## MgAg2SiSe2S2 (space group Pc, no. 7)
DFT (PBEsol) results
G_Hill: 15.61 GPa
Young's modulus E in the Hill approximation: 42.83 GPa
highest Γ-point phonon frequency of the simulation cell: 505.2 cm-1
alloy formation enthalpy from the Pmn21 parent compounds MgAg2SiSe4 and MgAg2SiS4: 3.682 meV atom⁻¹
Voigt-Reuss-Hill Poisson ratio ν_VRH: 0.372
longitudinal wave velocity of the polycrystalline aggregate: 4.128 km/s